Within HSE06 on r2SCAN geometries, substitutional V on the Si site at a perfect 60° dislocation in cubic Si (space group No. 227) (Burgers vector 1/2⟨110⟩, line along ⟨110⟩, glide plane (111), core structure: glide set, with a 5/7 ring and its core atoms paired along the line, one defect per 15.4 Å of line) (remark: not checked against measurements) is found to have a stable q (core site, E$_F$ − E$_V$ = E$_g$/2) of 0.00 e, a lowest-formation-energy charge state in the bulk crystal, E$_F$ at midgap of -1 e and a bulk defect level (0/-1) above E$_v$ of 0.23 eV.
a Si vacancy near the SiO$_2$ interface on both polar faces of 4H-SiC (model 3) (3.2 Å into the 4H-SiC from interface 1, the Si face, (0001), of 4H-SiC against SiO2, at a site bonded to 4 C, Fermi level at the VBM of 4H-SiC, against Si) was studied in HSE06 (remark: one site in one model; the defect moves or rebonds away from this site; not checked against measurements), where its defect formation energy in charge state +2 equals 4.38 eV and its defect formation energy in charge state +1 equals 5.50 eV.
Within r2SCAN+rVV10, the band of the Si-O stretch of OH bonded to Si (mixed with the bend of OH bonded to Si; the lower in wavenumber of 2 such; 2 modes per cell) at the reacting site after the step O-H* + SiMe3(OEt) → O-SiMe2(OEt)* + CH4 on alpha-cristobalite SiO$_2$ (101) surface carrying 4.9 × 10¹⁴ single silanols/cm² (A$_{cell}$ = 1.6 nm²) (remark: the product may have lower forms) is found to have a mean length of the bonds involved in the stretch of 1.625 angstrom, a Cartesian interatomic force constant along the bond of 26.7 eV/Å² and a relative contribution of the named vibration to the band of 62 %.
A fluorine–yttrium defect pair (FO–YHf) in hafnon (HfSiO$_4$) (charge -1, spin 1/2, about Cs symmetry, nucleus: F with 1 Si at 1.95 Å, 1 Hf at 2.34 Å and 1 Y at 2.34 Å, part of the defect, 1.95 Å from the atom with the most spin) was studied in PBEsol on HSE06 geometries (remark: this charge is never the stable one; in a test radical the isotropic part was over 25% off the all-electron value), where its a$_{iso}$(¹⁹F) equals -3.51 MHz and its ¹⁹F dipolar hyperfine coupling T (A∥ = A$_{iso}$ + 2T) equals 1.85 MHz.
The reaction PH2* → PH* + H* (decomposition of an adsorbed fragment; the group's H moves to a surface As atom that is three or more bonds from its site) at two bonded surface atoms (In-PH2 and As-H) on otherwise bare InAs(110) (lateral cell area of 1.57 nm²) was studied in ωB97M-V//r2SCAN+rVV10 (remark: r2SCAN+rVV10 missed its lab check on barriers; the surface rearranged as it relaxed), where its forward reaction barrier, E$_a$,fwd equals 1.91 eV and its reverse activation barrier E$_a$(rev) equals 0.53 eV.
The ligand transfer F* + TiCl4 → Cl* + TiFCl3, which hands Cl to a top Zr atom (originally bonded to 6 F; already with 2 Cl in place of as many F) on β-ZrF$_4$(100) slab (A = 1.54 nm² per surface cell) was studied in rev-vdW-DF2//r2SCAN+rVV10 (remark: r2SCAN+rVV10 missed its lab check on barriers; a higher saddle may lie on the way; other bonds change too; the barrier may be largely the molecule's release from another site; the saddle may be that of another motion), where its activation energy from the adsorbed state equals 0.39 eV, its E$_{TS}$ − E$_{separated}$ reactants equals -0.10 eV, its energy barrier of the back reaction from an intermediate equals 0.55 eV and its highest overall barrier between any state and a later state, with the desorption step counted equals 0.86 eV.
An O atom (bonded to 3 In and 1 Zn; 3.31 Å from the defect) at interstitial H (charge -1; as H on metal; nearest metals In at 1.9 Å, In at 2.0 Å, Zn at 2.8 Å, In at 2.9 Å and Zn at 3.1 Å) in In-Zn-O in the amorphous phase (In:Zn at. ratio 1:2) was studied in LAK on r2SCAN geometries (remark: such values missed their lab check; a learned potential made the glass; usually not the lowest form at this charge), where its C_Q (e²qQ/h) of ¹⁷O equals 2.00 MHz.
Within PBEsol ΔSCF on HSE06 geometries, an O atom (bonded to 3 Al at 1.75 to 1.87 Å; 2.9 Å from the defect's centre; 2.8 Å into the amorphous Al2O3 from the interface) at an O vacancy (charge +2; 0.8 Å into the amorphous Al2O3 from the interface) in a stack of Al2O3 on cation-terminated In0.5Ga0.5As(001) (remark: atoms' shifts narrowly missed their lab check; one small model of the interface; the alloy is an ordered stand-in; atoms move off their sites) is found to have an O 1s core-level shift relative to the same atom in the defect-free structure of 0.90 eV, an O 1s core-level shift in the initial-state approximation, with respect to the same atom in the absence of the defect of 0.81 eV and a final-state (screening) contribution to the O 1s binding energy shift relative to the same atom in the defect-free structure of 0.09 eV.
Within r²SCAN, an In atom (with a share of the trapped electrons; neighbours O at 2.14, 2.18, 2.22 and 2.23 Å; nearest metal Ga at 2.60 Å; 2.26 Å from the defect) at an O vacancy holding one H (charge -1; as H on metal; the missing O was bonded to 3 In and 1 Zn; nearest metals In at 2.0 Å, Zn at 2.2 Å, In at 2.3 Å, In at 2.3 Å and Ga at 3.0 Å) in amorphous In-Ga-Zn oxide (In:Ga:Zn = 3:1:1) (remark: not checked against measurements; a learned potential made the glass; it may ionize in a larger cell; metals trap two of the electrons, and in HSE06 such forms are almost never as stable as charge +1; includes a lasting rearrangement of the glass; without the cell's charged background, about 0.2 eV higher per unit of positive charge; with the core hole its sign may differ) is found to have an initial-state In 1s core-level binding energy shift relative to the In average in the defect-free film of -0.05 eV and an In 1s binding energy shift without final-state effects, relative to the same atom in the absence of the defect of -0.27 eV.
A boron-on-nitrogen antisite (BN) in hexagonal BN (at the measured lattice, charge -1, spin 1/2, about C3v symmetry, nucleus: N with 3 B at 1.42 to 1.46 Å, 2.61 Å from the atom with the most spin, mean of 6 alike) was studied in HSE06, where its a$_{iso}$(¹⁴N) equals -0.47 MHz, its ¹⁴N dipolar HFCC A$_{dip}$ (A∥ = A$_{iso}$ + 2A_dip) equals 0.52 MHz, its ¹⁴N nuclear quadrupole coupling constant equals -0.71 MHz, its η$_{EFG}$ equals 0.42, its net unpaired spin inside the atomic Voronoi polyhedron equals 0.011 electrons and its l = 1 component of the spin population in the atom's PAW sphere equals 0.005 electrons.
The Si impurity on the (111) surface of cubic Ir (space group No. 225) (with respect to substitutional Si on a mid-terrace top-layer Ir site, unreconstructed stepped (332) surface with 12.5 Å wide terraces separated by close-packed, {111}-microfaceted B steps, one Si every 8.1 Å along the step direction) was studied in RPBE on rescaled PBEsol geometries (remark: not checked against measurements), where its site energy of the solute embedded in the step edge in place of one iridium atom equals -0.75 eV, its E$_{site}$ (solute adatom attached to the step, μ_Ir = E$_{bulk}$ per atom) equals -0.65 eV and its site energy as a terrace adatom (extra Ir atom referenced to the bulk) equals -0.15 eV.
the reaction Cu(hfac)2* → Cu(CF3C(O)CC(CF3)O)(hfac)* + H* on Al-terminated θ-CuAl2(001) precovered with 10.9 H per nm² (1.83 nm² cell, hfac: hexafluoroacetylacetonate) was studied in harmonic transition-state theory on r2SCAN+rVV10//rev-vdW-DF2 (remark: the same calculation in rev-vdW-DF2 missed its lab check on clean surfaces' barriers; the surface itself rearranges; the layer rearranges into a higher form than its reference, and a lower one may exist; it may split as it lands; the barrier may be too high, as the path starts above the reactants' lowest state; a lower path, on which other bonds change too, may exist; may be too fast, as any rise to the separated fragments isn't counted; further bonds break past the saddle), where its log10 k$_{fwd}$ (s⁻¹) at 200 °C equals -27.0, its log10 k$_{fwd}$ (s⁻¹) at 300 °C equals -19.8 and its log10 k$_{fwd}$ (s⁻¹) at 400 °C equals -14.7.
BCl$_3$ adsorbed on bare tetragonal SrTiO$_3$(001) with SrO termination (molecularly adsorbed at 0.83 per nm²) was studied in r2SCAN+rVV10 (remark: the real surface's reconstruction is left out), where its shortest Cl_ads–Sr_surf bond distance equals 2.98 angstrom, its shortest B_ads–O_surf bond distance equals 1.34 angstrom and its largest B-Cl bond length change, adsorbed minus free molecule equals 0.240 angstrom.
An isolated [111] nanowire with a diameter of 1.31 nm, made of cubic Ag (space group No. 225) (periodic cell of 55 atoms, current parallel to the wire, at 300 K) was studied in RPBE on rescaled r2SCAN geometries (remark: not checked against measurements), where its ballistic quantum conductance at ΔE$_F$ = -0.2 eV equals 9.16 G₀ and its ballistic quantum conductance at ΔE$_F$ = +0.1 eV equals 10.8 G₀.
Within HSE06 on r2SCAN+rVV10 geometries, a SnS-type SnSiSeTe monolayer with Si and Se on top and Sn and Te on the bottom (coherent switching, fixed cell) (remark: not checked against measurements; not at this method's own saddle) is found to have a FE switching barrier height of 757.37 meV per 4-atom cell.
Within HISS, a substitutional fluorine impurity (F_O) in an amorphous oxide of In and Zn in the atomic ratio 1:1 (at an O position whose bonds measured 1.86 and 1.88 Å to Zn and 2.07 Å to In before the defect was introduced) (remark: a learned potential made the glass; not checked against measurements; one site in one model; one of its charges may have a lower form) is found to have a transition level (-/+) below E$_c$ of -0.28 eV.
SiH3 adsorbed on Si-terminated PtSi(011) (axes b < a < c) precovered with 4.4 PF3 per nm² (lateral cell area: 1.58 nm²) was studied in rev-vdW-DF2 (remark: the layer rearranges into a lower form than its reference; an adsorbed state may be short-lived; the search may have missed a lower arrangement of the layer), where its sum of net atomic Bader charges over the adsorbate equals 0.20 e, its work-function difference between the surface with and without the adsorbate equals -0.09 eV and its top harmonic vibrational frequency of the adsorbed species equals 2197 cm⁻¹.
Within PBEsol on HSE06 geometries, a calcium–vacancy defect pair (CaGa–VGa) in monoclinic Ga$_2$O$_3$ (charge -1, spin 1/2, on the Ga site with 4 O at a mean 1.84 Å and the Ga site with 6 O at a mean 2.00 Å, about C1 symmetry, nucleus: O with 1 O at 1.30 Å, 1 Ga at 2.18 Å and 1 Ca at 2.37 Å, with the most spin) (remark: the sign means little, as η is near 1) is found to have a ¹⁷O quadrupole coupling constant of 13.8 MHz.
Within r2SCAN on HSE06 geometries, a silicon–titanium defect pair (SiC–TiSi) in 4H-SiC (space group No. 186) (4H polytype, charge +3, spin 1/2, on the quasi-cubic site of C and the quasi-cubic site of Si, about Cs symmetry, nucleus: Ti with 2 Si at 2.25 to 2.29 Å and 4 C at 2.33 to 2.63 Å, part of the defect and with the most spin) (remark: transition-metal guests' couplings missed their lab check; the ground state is unsure; the orbital term is left out, and may be large; in a test radical the isotropic part was over 25% off the all-electron value) is found to have an A$_{dip}$(⁴⁷Ti) (A∥ = A$_{iso}$ + 2A_dip) of 7.54 MHz.
Within r²SCAN, an O atom (bonded to 1 In and 2 Ga at 1.82 to 2.07 Å) in In-Ga-O in the amorphous phase (In:Ga at. ratio 1:1) (non-defective cell, melt-quench realization 5) (remark: such values missed their lab check; a learned potential made the glass) is found to have a C_Q (e²qQ/h) of ¹⁷O of 4.81 MHz and a quadrupolar asymmetry of 0.23.
Within BEEF-vdW on rev-vdW-DF2 geometries, an ordered monolayer of the sulfonic acid C18H38O3S (R-SO3H → RSO3* + ½ H2, R = octadecyl) on bare RuAl(110) (3.19 molecules per nm², 2 per cell) (remark: this kind of calculation missed its lab check; r2SCAN+rVV10's magnetism here may be an artefact; such changes were mostly too negative) is found to have a WF shift vs. uncoated substrate of -0.84 eV.
Migration of the nitrogen interstitial in cubic AlNi$_3$ (space group No. 221) (in 1 bar NH$_3$ + 1 bar H$_2$, dilute limit assumed, compound phases excluded) was studied in r2SCAN+rVV10 + harmonic transition-state theory on rescaled r2SCAN geometries and vibrations (remark: not checked against measurements; run without spin, though r2SCAN would give the crystal moments), where its base-10 logarithm of the permeability in atoms per meter per second at 100 °C equals -11.6.
Within ωB97M-V/SMD//B3LYP-D4 with no outer waters, the aqueous conversion of [Sn(C3H2O4)2(H2O)2] (octahedral, singlet, ligand bound by 4 carboxyl O) to [Sn(C3H2O4)(C3H3O4)(OH)(H2O)] (octahedral, singlet, ligand bound by 4 carboxyl O, protonated at carboxyl O) (balanced by liquid water; ligand, in any protonation state: malonate) (remark: not checked against measurements) is found to have a ΔG⦵ at 25 °C of 4.1 kJ/mol.
Within LAK on r2SCAN geometries, an O atom (bonded to 3 In; to 4 In without the defect; 3.39 Å from the defect) at interstitial H (charge +1; as a hydroxyl; nearest metals Ga at 2.3 Å, In at 2.5 Å, Ga at 2.8 Å, In at 2.9 Å and Zn at 3.0 Å) in amorphous indium gallium zinc oxide with an atomic ratio of In:Ga:Zn = 5:1:3 (remark: such values missed their lab check; a learned potential made the glass; includes a lasting rearrangement of the glass) is found to have a C_Q (e²qQ/h) of ¹⁷O of 4.03 MHz.
the reactant complex of the gas-phase protolysis Sc(acac)3 + HI → Sc(acac)2I + Hacac (singlet; Hacac: acetylacetone (enol), acac: acetylacetonate) was studied in PW6B95-D3(BJ)//ωB97X-D3(BJ) (remark: not checked against measurements), where its ΔH_298 with respect to the isolated reactants equals -15.1 kJ/mol.
gaseous RhCp(PH3) (name: (cyclopentadienyl)(phosphine)rhodium) was studied in binary-encounter-Bethe (BEB) theory on G0W0 levels//ωB97X-D3(BJ) (remark: not checked against measurements; a ground state's spin is unsure), where its σ$_{max}$ (total electron-impact ionization) equals 25.8 Å² and its E(σ$_{max}$) for electron-impact ionization equals 68 eV.
Within ωB97M-V//ωB97X-D3(BJ), the gas-phase silylation MnCp2 + SiH4 → Mn(SiH3)Cp + CpH is found to have a transmission coefficient κ (Eckart tunneling, highest TS, 100 °C) of 4, a transmission coefficient κ (Eckart tunneling, highest TS, 200 °C) of 2.3, a transmission coefficient κ (Eckart tunneling, highest TS, 300 °C) of 1.7 and a transmission coefficient κ (Eckart tunneling, highest TS, 400 °C) of 1.5.
an isolated slab with 6 metal-atom layers built from bulk ferroelectric Pca21 ZrO$_2$ in the (010) orientation (c-axis polarization, 2 HCl added to each side of the slab, in-plane cell area 27 Å²) was studied in r2SCAN+rVV10 (remark: not checked against measurements; the bare film is only metastable), where its energy of adsorption on the initially bare film, per HCl (negative when energetically favoured) equals -2.017 eV.
Within r²SCAN, an added oxygen atom in amorphous Ru$_{50}$Zr$_{50}$ (single cell, most stable site, neighbours Zr 2.08, 2.08, 2.15, 2.40, 2.47 Å) (remark: a learned potential made the glass) is found to have a partial charge on oxygen from Bader analysis of -1.43 e, an approximate partial volume of O of 6.1 Å^3 and a Δr$_{max}$ over all host atoms (found for Ru) of 0.57 angstrom.
Within detailed balance with unit sticking on r2SCAN+rVV10//rev-vdW-DF2, cyclo[CH2CH2CH2CH2CH2CH2CH2CH2] adsorbed on Rh(100) (remark: the same calculation in rev-vdW-DF2 missed its lab check on binding energies) is found to have a log10(k$_{des}$/s⁻¹) at 200 °C of 4.0, a log10(k$_{des}$/s⁻¹) at 300 °C of 6.1 and a log10(k$_{des}$/s⁻¹) at 400 °C of 7.6.
Within r2SCAN on PBEsol geometries, amorphous-phase Ir$_{54}$Ta$_{36}$N$_{10}$ (rapidly cooled from the liquid state) (remark: a learned potential made the glass) is found to have a density of states at the Fermi level of 0.51 states/(eV atom).
Within HSE06 ΔSCF on r2SCAN+rVV10 geometries, a Cl atom (in Cl3HMoO; bonded to Mo, and to Hf of the surface; one of 2 alike) of the adsorbed product of the step O-MoCl4* + H2O → O-MoCl3(OH)* + HCl (earlier: MoCl5 binds at O-H and loses Cl as HCl) on hydroxylated ($\bar{1}$11) surface of monoclinic HfO$_2$ with 2.3 terminal and 2.3 bridging OH groups per nm² (surface concentration Γ = 0.76 nm⁻²) (remark: not checked against measurements; the product may have lower forms) is found to have a chemical shift ΔE$_b$ of the chlorine 2p3/2 binding energy relative to chlorine bonded to hydrogen in HCl vapour of -3.29 eV.